Ge4 Pd2 Y3 (C2/m) was studied in r2SCAN meta-GGA, where its average QTAIM atomic volume of Y equals 15.9 Å^3, its average QTAIM atomic volume of Pd equals 23.4 Å^3 and its average QTAIM atomic volume of Ge equals 22.8 Å^3.

Within r2SCAN+rVV10, I3 In2 K1 (I4/mmm) is found to have an in-plane (ab) hole effective mass of 0.26 m0 and a hole effective mass along c of 4.4 m0.